First-principles data

DFT (r2SCAN) gives an O atom (bonded to 3 In; 3.75 Å from the defect) at an O vacancy holding two H (charge +2; as one H on metal and a hydroxyl; the missing O was bonded to 3 In; nearest metals In at 1.9 Å, In at 2.2 Å, In at 2.7 Å, In at 3.1 Å and In at 3.3 Å) in amorphous oxide of In and Zn in the atomic ratio 5:1 (remark: such values missed their lab check; a learned potential made the glass) a ¹⁷O quadrupolar coupling constant C_Q of 4.84 MHz and an asymmetry η<sub>Q</sub> of the quadrupole coupling tensor of 0.46. LAK on r²SCAN geometries predicts that an O atom (bonded to 1 In, 1 Ga and 2 Zn; 3.13 Å from the defect) at an O vacancy (charge 0; the missing O was bonded to 2 In, 1 Ga and 1 Zn; nearest metals Zn at 1.7 Å, Ga at 2.0 Å, In at 2.4 Å, In at 2.6 Å and Ga at 3.2 Å) in amorphous InGaZnO_x (In/Ga/Zn molar ratio 4/1/1) (remark: such values missed their lab check; a learned potential made the glass) has a ¹⁷O quadrupolar coupling constant C_Q of 2.45 MHz.